SiGe [Cm], neutral Ge vacancy (site 2 of 5), 30-atom cell, Si-rich by AM05 (remark: doubtful: it includes the strain energy of another functional's geometry) -> formation energy E_f 2.2 eV
InGaAl2N4 [No. 6], neutral Al(In), 32-atom cell, chemical potentials of the pure elements by MACE-MPA-0 (machine-learned potential) -> formation energy E_f -3.5 eV
Al3In [No. 139], neutral Vac(In), supercell size: 36 atoms, chemical potential limit: In-rich by GGA-PBEsol -> formation energy E_f 0.4 eV
In2Ga3AlN6 [No. 156], neutral Vac(Ga) (site 1 of 3), 36-atom cell, chemical potentials of the pure elements by PET-OMat-S (machine-learned potential) -> formation energy E_f 6.9 eV
D019 YAl3 [P63/mmc], neutral Y vacancy, 24-atom cell, Y-rich by LAK (remark: doubtful: it includes the strain energy of another functional's geometry) -> formation energy E_f 3.4 eV
ZrPCl [No. 156], neutral Vac(Cl), (0001) biaxial strain ε = +2.4%, 27-atom cell, relative to the pure elements by MACE-MPA-0+D3(BJ) (machine-learned potential) -> formation energy E_f 3.7 eV
SnSi3 [No. 160], neutral Cu(i), supercell size: 28 atoms, chemical potential limit: Si-rich by r²SCAN -> formation energy E_f 1.5 eV
Zr2CN [P4/mmm], neutral N vacancy (site 2 of 2), 48-atom cell, from the pure elements by PET-MAD-S 1.6 (machine-learned potential) -> formation energy E_f 3.3 eV
NaCl-type aluminum arsenide, neutral Vac(Al), supercell size: 54 atoms, chemical potential limit: Al-rich by PET-OMAD-S (machine-learned potential) -> formation energy E_f 1.5 eV
AgCrTe2 [No. 160], neutral Vac(Te) (4-fold site), 28-atom cell, chemical potentials of the pure elements by r²SCAN (remark: doubtful: it includes the strain energy of another functional's geometry) -> formation energy E_f 2.4 eV
MgZnO2 [No. 166], neutral H(i), 28-atom cell, chemical potentials of the pure elements by GGA-PBE (remark: doubtful: it includes the strain energy of another functional's geometry) -> formation energy E_f 3.0 eV
Hf3Ti2Se6Te4 [No. 156], neutral Vac(Hf) (site 3 of 3), 45-atom cell, chemical potentials of the pure elements by LDA (remark: doubtful: it includes the strain energy of another functional's geometry) -> formation energy E_f 4.5 eV